the aqueous conversion of [Cu(C2H4NO2)2(H2O)2] (octahedral, doublet, ligand bound by 2 amine N and 2 carboxyl O) to [Cu(C2H4NO2)2(H2O)] (square pyramidal, doublet, ligand bound by 2 amine N and 2 carboxyl O), balanced by liquid water; ligand, in any protonation state: glycinate by ωB97M-V/SMD//B3LYP-D4 with 12 explicit outer waters and a learned potential's vibrations (remark: not checked against measurements; unsure by about 10 kJ/mol) → standard Gibbs energy change at 25 °C 10.0 kJ/mol